Calculated properties

With r2SCAN, we obtain for SrMg2GeSi (I4mm) a density of states at the Fermi energy of 0.22 per eV per atom.

Calculations on YNi9Zn2 (R-3m) with r2SCAN yield a density of states at the Fermi energy of 0.72 per eV per atom.

With r2SCAN, we obtain for MnCo2 (P-3m1) a density of states at the Fermi energy of 0.59 per eV per atom.

Calculations on Sc3RuGa3Ge2 (P-62m) with r2SCAN yield a density of states at the Fermi energy of 0.25 per eV per atom.

With r2SCAN, we obtain for V12FeGa3 (Pmmm) a density of states at the Fermi energy of 1.07 per eV per atom.

With r2SCAN, we obtain for Nb6WAl (Amm2) a density of states at the Fermi energy of 0.75 per eV per atom.

With r2SCAN, we obtain for La2ScAu3Ge4 (P-4m2) a density of states at the Fermi energy of 0.23 per eV per atom.

With r2SCAN, we obtain for ScRu2Al (P4/mmm) a density of states at the Fermi energy of 0.87 per eV per atom.

Calculations on Ir2PtZn6 (P6/mmm) with r2SCAN yield a density of states at the Fermi energy of 0.28 per eV per atom.

Calculations on La2Rh4AgSb3 (P-4m2) with r2SCAN yield a density of states at the Fermi energy of 0.43 per eV per atom.

With r2SCAN, we obtain for Rh8Pt2Sn (C2/m) a density of states at the Fermi energy of 1.26 per eV per atom.

Calculations on ScNbSb (I4/mmm) with r2SCAN yield a density of states at the Fermi energy of 0.59 per eV per atom.

Calculations on Y2Pd3Ga9 (C2/c) with r2SCAN yield a density of states at the Fermi energy of 0.42 per eV per atom.

With r2SCAN, we obtain for Y2AuGa2 (C2/m) a density of states at the Fermi energy of 0.39 per eV per atom.

With r2SCAN, we obtain for Mg11Rh4In9 (Cmmm) a density of states at the Fermi energy of 0.38 per eV per atom.

Calculations on CaAu12 (I4/mmm) with r2SCAN yield a density of states at the Fermi energy of 0.23 per eV per atom.

Calculations on Pd6Ag5Au (Cmmm) with r2SCAN yield a density of states at the Fermi energy of 0.39 per eV per atom.

With r2SCAN, we obtain for HfZr2Fe2Pd2As4 (Pm) a density of states at the Fermi energy of 0.17 per eV per atom.

Calculations on ScMo2AlC2 MAX phase with r2SCAN yield a density of states at the Fermi energy of 0.51 per eV per atom.

Calculations on CaRh6Ge4 (P-6m2) with r2SCAN yield a density of states at the Fermi energy of 0.39 per eV per atom.

Calculations on CaRhSn3 (I4mm) with r2SCAN yield a density of states at the Fermi energy of 0.36 per eV per atom.

With r2SCAN, we obtain for MgV4GaC2 (P-6m2) a density of states at the Fermi energy of 0.52 per eV per atom.

With r2SCAN, we obtain for YMgSi2 (I41/amd) a density of states at the Fermi energy of 0.26 per eV per atom.

Calculations on Ag7Ga2 (P-31m) with r2SCAN yield a density of states at the Fermi energy of 0.29 per eV per atom.

Calculations on LaMn6GaGe5 (Amm2) with r2SCAN yield a density of states at the Fermi energy of 0.35 per eV per atom.

With r2SCAN, we obtain for Ca4Ag3Sn (Pmm2) a density of states at the Fermi energy of 0.50 per eV per atom.

With r2SCAN, we obtain for MnFe2Ir5 (Pbam) a density of states at the Fermi energy of 0.65 per eV per atom.

With r2SCAN, we obtain for Ba2AuIn3Al4 (P-4m2) a density of states at the Fermi energy of 0.34 per eV per atom.

With r2SCAN, we obtain for MnRh2Al8 (Immm) a density of states at the Fermi energy of 0.20 per eV per atom.

With r2SCAN+rVV10, we obtain for ordered LaTe0.75S0.25 (R-3m) a density of states at the Fermi energy of 0.55 per eV per atom.

With r2SCAN, we obtain for Ti4Cr2Si5 (Ibam) a density of states at the Fermi energy of 0.51 per eV per atom.

With r2SCAN, we obtain for Sc8CAs3Te4 (R-3m) a density of states at the Fermi energy of 0.45 per eV per atom.